Simulation summary

PET-OMAD-S (machine-learned potential) run on As2GaN3 (P3m1) finished: enthalpy of formation = 0.37 eV atom⁻¹
PBEsol run on InPd6Ti (P4/mmm, No. 123) finished: electrical resistivity at 300 K = 17.4 μΩ cm